Computed values

formula & symmetry & method & result \\
\hline
CrSi4P4 & P1 & r²SCAN & elastic tensor component C24 25.3 GPa; elastic tensor component C25 -14.9 GPa; elastic tensor component C26 -7.1 GPa; elastic tensor component C34 -9.5 GPa; elastic tensor component C35 16.1 GPa; elastic tensor component C36 4.9 GPa \\
Mn3Pd5 & Cmmm, orthorhombic & r²SCAN & elastic tensor component C11 203 GPa; elastic tensor component C12 135 GPa; elastic tensor component C13 131 GPa; elastic tensor component C22 205 GPa; elastic tensor component C23 106 GPa; elastic tensor component C33 202 GPa \\